Computed values

LAK on r2SCAN geometries run on amorphous indium gallium zinc oxide with an atomic ratio of In:Ga:Zn = 1:1:4, H atom (neighbours Zn at 1.77 Å (which has 4 O), Zn at 2.02 Å (4 O), In at 2.41 Å (5 O); nearest O at 2.36 and 2.50 Å) at interstitial H (charge 0; as H on metal; nearest metals Zn at 1.8 Å, Zn at 2.0 Å, In at 2.4 Å, Zn at 2.6 Å and In at 3.0 Å) (remark: a learned potential made the glass; the structure isn't a minimum in HSE06; this form is never the stable one in HSE06) finished: s-channel spin population in the atom's projector augmented-wave sphere = 0.147 electrons